Within r2SCAN meta-GGA, the point defect Au_Pt (site 2 of 5) in tetragonal Pt₁₂GaSn₃ in P4/mmm, #123 (1/24 substitution) is found to have a density of states N(E) averaged over approximately E_F ± 0.4 eV of 0.322 states/eV per atom. Within HSE12, the point defect Si_Al in tetragonal Ca₂AlO₄ in I4/mmm, #139 (1/5 substitution) is found to have a density of states N(E) averaged over approximately E_F ± 0.4 eV of 0.409 states/eV per atom. Within GFN1-xTB (tight binding), SnGe7 in C2/m is found to have a density of states N(E) averaged over approximately E_F ± 0.4 eV of 0.067 states/eV per atom. Within HISS, the (100) surface of RbNa2NiO2 in I4/mmm (6.9 Å film) is found to have a highest spin magnetic moment among all atomic sites of 0.947 Bohr magnetons. The point defect As_Sb× in orthorhombic Al₅P₂AsSb₂ in Imm2, #44 (supercell size: 70 atoms, reference: pure elements) was studied in HSE06 hybrid DFT, where its energy of formation equals -0.78 eV. Within r2SCAN meta-GGA, the point defect Ru_Ta in tetragonal sodium tetrathiotantalate in I-42m, #121 (1/5 substitution) is found to have a substitutional energy of 4.62 eV. Within r2SCAN meta-GGA, the point defect v_Ni× (next to 2 Ge and 10 Ni) in tetragonal Ni₈Ge in I4/mmm, #139 (periodic cell with 27 atoms) (remark: doubtful) is found to have a net magnetic moment of the simulation cell (spin only) of 11.47 Bohr magnetons. the monoclinic Cu₂CdGeS₃Te(010) surface in Cm, #8 (11.9 Å thin film) was studied in HISS+SOC, where its ionization potential equals 6.48 eV. In substituting for Si in MgSiO3 post-perovskite in Cmcm (1 in 12) was studied in r2SCAN+D3(BJ)-ATM, where its substitutional energy equals 6.74 eV. The point defect v_Co× in rhombohedral Ir₂CoPt in R3m, #160 (periodic cell with 36 atoms) was studied in r2SCAN meta-GGA, where its average outward movement of the atoms coordinating the defect site equals 0.016 Å and its maximum displacement of a host atom from its unrelaxed position equals 0.074 Å. monoclinic Hg₂AlIn₇Sb₈Te₂ in Pm, #6 was studied in PET-OMAD-S (machine-learned potential), where its compression modulus equals 41 GPa. Within optB86b-vdW+U, the point defect Hᵢ× in alpha-dimanganese trioxide in Ia-3, #206 (periodic cell with 40 atoms) is found to have a net magnetic moment of the simulation cell (spin only) of 63 Bohr magnetons and a highest spin magnetic moment among all atomic sites of 4.029 Bohr magnetons. Within r2SCAN meta-GGA, the point defect Heᵢ× in cubic K₂FeO₆I in Fm-3m, #225 (periodic cell with 40 atoms) (remark: not the ground state) is found to have a net magnetic moment of the simulation cell (spin only) of 20 Bohr magnetons and a highest spin magnetic moment among all atomic sites of 4.030 Bohr magnetons. the monoclinic PbCdSn₂Te₄(010) surface in C2/m, #12 (8.8 Å thin film) was studied in r2SCAN meta-GGA, where its avg. NN distance r_NN equals 2.934 Å, its slab thickness d between the centres of the outermost atoms equals 7.471 Å and its minimum nearest-neighbour distance equals 2.852 Å. Within vdW-DF2, a neutral Co-on-Ti antisite (site 2 of 2) in Ti2Co2Ni2GaAl in P-4m2 (32-atom cell) is found to have a density of states N(E) averaged over approximately E_F ± 0.4 eV of 0.909 states/eV per atom, a DOS spin polarization near E_F of -11.24 %, a net magnetic moment of the simulation cell (spin only) of 3.761 Bohr magnetons and a highest spin magnetic moment among all atomic sites of 0.981 Bohr magnetons. Within HSE06 hybrid DFT, the point defect Mg_Zn× in monoclinic Mg₂Cd₂ZnTe₅ in Cm, #8 (supercell size: 40 atoms, reference: pure elements) (remark: doubtful: it includes the strain energy of another functional's geometry) is found to have an energy of formation of -0.93 eV.